crystal; symmetry; functional; remark; result
BaSr2ZnO4; Cmcm; DFT (r2SCAN); has imaginary modes; "clamped-ion dielectric permittivity ε(∞) 3.77; refr. index 1.94; optical birefringence 0.055; below-bandgap Fresnel reflectance 0.102; electronic contribution to the polarizability 15.3 Å³ per formula unit; frequency of the highest polar LO mode 597 cm^-1"
HgCdO2; C2/m; DFT (r2SCAN); -; "clamped-ion dielectric permittivity ε(∞) 5.13; ionic permittivity 3.52; refr. index 2.27; optical birefringence 0.362; below-bandgap Fresnel reflectance 0.150; electronic contribution to the polarizability 8.97 Å³ per formula unit"
MgCd4O5; I4/m; hybrid DFT (HSE06); -; "clamped-ion dielectric permittivity ε(∞) 4.72; refr. index 2.17; optical birefringence 0.029; below-bandgap Fresnel reflectance 0.137; electronic contribution to the polarizability 16.3 Å³ per formula unit"
Na3SbS3 (sodium thioantimonate(III)); P213; hybrid DFT (HSE06); -; "clamped-ion dielectric permittivity ε(∞) 4.47; refr. index 2.11; optical birefringence 0.000; below-bandgap Fresnel reflectance 0.128; electronic contribution to the polarizability 20.8 Å³ per formula unit"